With r²SCAN with spin–orbit coupling, we obtain for monoclinic SrSnO$_3$ (space group C2/c, no. 15) a hole-band spin splitting of 0.00 meV, a VB spin-splitting coefficient α of 0.00 eV Å, a CB spin splitting of 0.00 meV and a conduction-band spin-splitting coefficient α of 0.00 eV Å. With r²SCAN with spin–orbit coupling, we obtain for rhombohedral Ag$_2$PbSnBr$_6$ (space group R-3, no. 148) a hole-band spin splitting of 0.00 meV, a VB spin-splitting coefficient α of 0.00 eV Å, a CB spin splitting of 0.00 meV and a conduction-band spin-splitting coefficient α of 0.00 eV Å. With r²SCAN with spin–orbit coupling, we obtain for tetragonal Sn$_4$GeTe$_5$ (space group I4, no. 79) a hole-band spin splitting of 130 meV, a VB spin-splitting coefficient α of 3.1 eV Å, a CB spin splitting of 320 meV and a conduction-band spin-splitting coefficient α of 5.8 eV Å. With r²SCAN with spin–orbit coupling, we obtain for K2HfBr6 (space group P21/c) a hole-band spin splitting of 0.00 meV, a VB spin-splitting coefficient α of 0.00 eV Å, a CB spin splitting of 0.00 meV and a conduction-band spin-splitting coefficient α of 0.00 eV Å.